Simulation summary

- an extra Ni atom in amorphous MgSiO3, charge +2, Fermi level at mid-gap, mean over cells' lowest sites: DD-PBE0 on r²SCAN geometries (remark: not checked against measurements; a learned potential made the glass; the glass settled further in some cells) solution energy (against a free Ni atom) -3.35 eV
- diamond cubic silicon, complex formed by substitutional In and substitutional C, charge 0, spin 1/2, about Cs symmetry, nucleus: Si with 3 Si at 2.33 to 2.35 Å and 1 In at 2.56 Å, 4.05 Å from the atom with the most spin: HSE (remark: the cell is far too small for this state; the isotropic part lacks core polarization) principal ²⁹Si hyperfine value (smallest in size) 1.96 MHz, principal ²⁹Si hyperfine value (middle in size) 6.87 MHz, principal ²⁹Si hyperfine value (largest in size) 7.51 MHz
- amorphous ternary oxide containing indium and gallium in a mole ratio of 3 to 1, In atom (bonded to 5 O at 2.05 to 2.46 Å), defect-free, melt-quenched sample 6: LAK on r²SCAN geometries (remark: such values missed their lab check, which had only other elements; a learned potential made the glass; the sign means little, as η is near 1) quadrupole coupling C_Q of ¹¹⁵In -96 MHz
- reaction Ti(N(CH3)2)3(Cp)* → Ti(N(CH3)2)3* + (Cp)* on Si/Ti-terminated C54-TiSi2(131) (axes a < b < c): harmonic transition-state theory on r²SCAN+rVV10//rev-vdW-DF2 (remark: the same calculation in rev-vdW-DF2 missed its lab check on barriers) log10 of the backward rate constant in s⁻¹ (300 °C, per site at unit coverages) -13.7, log10 of the reaction probability per collision from the gas (300 °C) 0.0
- gaseous c-C2H4O, name: ethylene oxide: binary-encounter-Bethe (BEB) theory on Hartree-Fock orbitals with an ωB97M-V threshold (remark: not checked against measurements) total electron-impact ionization cross section at 12 eV 0.109 Å², total electron-impact ionization cross section at 15 eV 0.540 Å², total electron-impact ionization cross section at 20 eV 1.69 Å²
- product complex (PC) for the ligand exchange CrO2Cl2(g) + AlI3(g) → CrO2ClI(g) + AlClI2(g), singlet spin state: PBE0-D3(BJ)//ωB97X-D3(BJ) (remark: not checked against measurements) enthalpy at 298 K relative to the separated reactants -108.4 kJ/mol
- AlOF in the amorphous phase, ligand transfer F* + BBr3 → Br* + BFBr2, which hands Br to a top Al atom (originally bonded to 4 F and 2 O), 1.39 nm² surface cell: RPBE//r²SCAN+rVV10 (remark: not checked against measurements; one site of one small amorphous model; the starting site has a lower form) adsorption energy before reaction (negative if bound) 0.69 eV, reaction energy (from the separated reactants to the separated products) -0.13 eV, reaction energy (from the separated reactants to the adsorbed products, before desorption) 1.24 eV
- monoclinic hafnium oxide (space group P21/c), interstitial Fe atom, N↑ − N↓ equivalent to 3 μB at q = +1 and 2 μB at q = 0: DD-r²SCAN (remark: the host also self-traps holes; such values missed their lab check) vertical emission energy if radiative (hole capture at charge 0) 4.14 eV
- O vacancy near the o-Hf0.5Zr0.5O2(100)/a-Al2O3 interface, 2.1 Å into the orthorhombic Hf0.5Zr0.5O2 layer from interface 1, coordinated by 2 Hf plus 1 Zr: r²SCAN (remark: one site in one model; shallow levels aren't counted) stable charge with the Fermi level at the VBM of orthorhombic Hf0.5Zr0.5O2 2 e, stable charge with the Fermi level at the CBM of orthorhombic Hf0.5Zr0.5O2 0.00 e
- 6-layer WS2 with AbA BcB AbA BcB CaC AbA stacking, stacking sequence read from the bottom up, capital letters denote anions: r²SCAN+rVV10 (remark: not checked against measurements) valence band maximum relative to the vacuum above (at Γ) -5.403 eV, share of the valence band maximum on layer 1 from the bottom 1 %, share of the valence band maximum on layer 2 from the bottom 6 %, share of the valence band maximum on layer 3 from the bottom 14 %, share of the valence band maximum on layer 4 from the bottom 30 %, share of the valence band maximum on layer 5 from the bottom 36 %
- CHCHCHCHCO adsorbed on Pt(111): r²SCAN+rVV10//rev-vdW-DF2 (remark: the same calculation in rev-vdW-DF2 missed its lab check) formation energy (against CH4(g), H2O(g) and H2(g)) 5.41 eV
- nitrogen on the oxygen site near the interface of a-HfO2 on a-InGaZn4O7, layer: amorphous HfO2, distance from interface 2: 1.7 Å, bonded atoms: 3 Hf: TASK (remark: one site in one model; a metastable level in HSE06; the same calculation in HSE06 missed its lab check) transition level above valence band of amorphous InGaZn4O7 (+1/0) 1.56 eV
- the aqueous cleavage of the Ga-P bond of Ga(OH)2(H2O)-PH2 (a cluster model of GaP) by H3PO4, 4 further explicit waters, etchant at 1 mol/L, a path on which the metal first binds the new group: ωB97M-V/C-PCM//B3LYP-D4 (remark: this method missed its lab check; the metal has fewer neighbors than in many solids, so may react far more easily than its film; the metal may hold too few waters; ωB97M-V's barriers on metals are below measured ones) Gibbs energy barrier at 25 °C (largest rise from the reactants or any minimum reached first) 69.8 kJ/mol, log10 of the Eyring rate per bond in s⁻¹ (25 °C, 1 mol/L of etchant) 0.6
- gas-phase oxidative addition IrCp + CH3CH2I → Ir(C2H5)CpI: ωB97X-D3(BJ) C-I distance (broken bond, in the product) 3.29 Å, C-I Mayer bond order (broken bond, in the product) 0.00, Ir-C distance (new bond in the product) 2.06 Å, Ir-C Mayer bond order (new bond in the product) 0.87, Ir-I distance (new bond in the product) 2.63 Å, Ir-I Mayer bond order (new bond in the product) 0.80
- In on Hf's site near the interface of amorphous HfO2 on amorphous InGa3Zn2O8, 0.4 Å into the amorphous HfO2 from interface 1, at a site bonded to 6 O, Fermi level at the VBM of amorphous InGa3Zn2O8, against tetragonal In and hcp Hf: HSE (remark: one site in one model; not converged with the cell's size; a hybrid's energy for a metal is a doubtful reference; not checked against measurements) formation energy (charge +1) 5.47 eV
- amorphous ternary oxide containing indium and gallium in a mole ratio of 1 to 2, O atom (bonded to 2 In and 1 Ga; to 2 In and 2 Ga without the defect; 2.67 Å from the defect) at interstitial H (charge +1; as a hydroxyl; nearest metals Ga at 2.4 Å, In at 2.6 Å, In at 2.7 Å, In at 2.9 Å and Ga at 3.1 Å): r²SCAN (remark: not checked against measurements; a learned potential made the glass; without the cell's charged background, about 0.2 eV higher per unit of positive charge; with the core hole its sign may differ) initial-state O 1s binding-energy shift (relative to its element's mean in the defect-free film) -0.07 eV, initial-state O 1s binding-energy shift (relative to the same atom without the defect) -0.06 eV